Calculated properties

Hf2Si2O5N2 (amorphous), one H2 molecule, min.-energy site, 1 cell, d(center–nearest atom) = 2.18 Å in pristine glass, min. contact d(H···Hf) = 2.20 Å | r2SCAN+rVV10 (remark: not checked against measurements; a learned potential made the glass) | dissolution energy (referenced to the free gas, negative if favorable) -0.12 eV | ZPE correction to E_sol 0.16 eV
substitutional Si on the W site in amorphous W64B20N16, average over sites | r²SCAN (remark: not checked against measurements; a learned potential made the glass; sites were chosen for an easy hop of the host's atom) | migration energy for exchange with a neighbouring W vacancy 0.32 eV
monoclinic ZrO2 [P21/c], Pt on Zr's site, charge +1, spin 1/2, about C1 symmetry, nucleus: O with 1 Pt at 2.00 Å and 3 Zr at 2.18 to 2.34 Å, 3.93 Å from the atom with the most spin | HSE | ¹⁷O isotropic hyperfine coupling constant 1.67 MHz | axial component of the ¹⁷O hyperfine tensor, (A∥ − A_iso)/2 -4.91 MHz | ¹⁷O nuclear quadrupole coupling e²Qq/h -6.20 MHz | EFG asymmetry parameter η 0.21 | N↑ − N↓ in the atom's Voronoi cell 0.016 electrons | local p-channel spin population (PAW-sphere projection) 0.011 electrons
zinc blende InAs, Zn interstitial, q = +2 | HSE | Zn–As distance to the 4 nearest As neighbors 2.61 Å | stretching force constant between zinc and each of its 4 nearest arsenic atoms 1.6 eV/Å² | Zn–In distance to the 6 nearest In neighbors 3.17 Å | stretching force constant between zinc and each of its 6 nearest indium atoms 1.3 eV/Å²
product complex of the gas-phase protolysis Nb((CH3)3CN)(N(CH3)2)3 + (CH3)2NNH2 → Nb(CH3N(CH3)NH)((CH3)3CN)(N(CH3)2)2 + HN(CH3)2, spin singlet | PBE0-D3(BJ)//ωB97X-D3(BJ) (remark: not checked against measurements) | enthalpy change from the free reactants at 298 K -58.6 kJ mol⁻¹
hydroxylated α-cristobalite SiO2(101) (single silanols, 4.9 OH/nm²), reaction Y-O-H* + ZrCl4 → Y-O-ZrCl3* + HCl (next cycle's ligand exchange; following O-H* + YCp3 → O-Y(C5H5)2* + CpH and then O-Y(C5H5)2* + H2O → O-Y(C5H5)(OH)* + CpH and then O-Y(C5H5)(OH)* + H2O → O-Y(OH)2* + CpH; the grafted Y is bonded to three O and one OH of the surface), lateral cell size 1.63 nm² | r2SCAN+rVV10 (remark: not checked against measurements; a surface group had already gained or lost an atom, unlike in the equation; the starting fragment isn't quite the equation's) | E(separated products) − E(separated reactants) -0.71 eV | reaction energy from separated reactants to separated products at the most favorable site found -0.83 eV | relative energy of the adsorbed product state before desorption (separated reactants = 0) -1.35 eV | desorption energy of the gas-phase product 0.64 eV
Ruddlesden-Popper Sr4Ti3O10 in which potassium occupies 1 of the Sr sites and tantalum occupies 1 of the Ti sites in each 2-formula-unit cell, lowest-energy arrangement among those sampled, no residual stress, space group C2, a ≤ b on the ideal Ruddlesden-Popper lattice | LDA (remark: not checked against measurements) | length of lattice vector a 3.848 Å | unit cell parameter b 3.849 Å | length of lattice vector c 28.207 Å | formula-unit volume 208.85 Å3 | avg. ∠M–X–M (X = anion linking MX₆ octahedra) 170.0 degrees
P-substituted zinc blende Al0.67Sc0.33N (2.08% of anion sites), stress-free, Al32Sc16PN47 SQS supercell, one configuration | r2SCAN+rVV10 | average Bader charge of Al 2.48 e | average Bader charge of Sc 1.87 e | average Bader charge of N -2.27 e | average Bader charge of P -2.34 e
Si2CN4 [Aea2], Sc on Si's site | HSE (remark: not checked against measurements) | ZPL (e⁻ capture at q = 0) 5.14 eV | reorganization energy for electron capture by the q = 0 defect 0.57 eV | average phonon energy ⟨ħω⟩ for electron trapping at a defect of charge 0 85 meV | lower bound on the Huang–Rhys factor S for electron capture in charge state 0 6.7 | classical barrier for electron capture by multiphonon emission at a center of charge 0 9.09 eV | PL band maximum ħω_max for radiative capture of a CBM electron in charge state 0 4.57 eV
monoclinic HfO2 [P21/c], N on O's site next to a vacancy of O, on the O site with 3 Hf neighbours at a mean 2.08 Å and the O site with 3 Hf neighbours at a mean 2.08 Å, net spin 0 μB at charge +3 and 1 μB at charge +2, in a metastable form at charge +2 | r²SCAN (remark: one charge is never the lowest (negative U); the host also self-traps holes; such values missed their lab check) | spectral width of the emission at T = 0 K (h⁺ capture, initial q = +2) 0.49 eV
wurtzite GaN co-doped with Zn (16.7% of cation sites) and Zr (16.7% of cation sites), (0001) film, -2% biaxial strain, one Ga32Zn8Zr8N48 SQS, lowest-barrier unconstrained switching path found, 48 f.u. | HSE06 on r2SCAN+rVV10 geometries (remark: not checked against measurements) | activation barrier for ferroelectric switching 92.8 meV per formula unit
Pd_2/CH3–Si(111) (one CH3 on each top-layer Si atom), lowest-energy geometry found, no chemical reaction with the support | GGA-PBEsol (remark: the same calculation in r2SCAN+rVV10 missed its lab check; may include a change of the surface itself; an atom lies within the surface; the lowest form lies wholly beneath the top layer; a much lower form may have been missed; rests on an intact structure that is metastable against reacting with the surface; a lower structure may have been missed; the heaped form may be barely stable, or a saddle; the flat form isn't level) | −E_form per atom of the adsorbed cluster, relative to isolated adatoms (positive = stable) 0.04 eV | E_detach (one atom to an isolated adatom) 0.08 eV